Calculated properties

C vacancy close to the SiO₂/4H-SiC interface, SiO₂ covering both polar faces of the 4H-SiC, 3.1 Å into 4H-SiC from interface 2 (C face, (0001̄), 4H-SiC/SiO₂), site bonded to 4 Si / HSE06 (remark: one site in one model) / net spin polarization N↑ − N↓ in charge state +2: 0.00 μ_B / R_min(Si-Si) across the vacancy (charge +2): 3.15 Å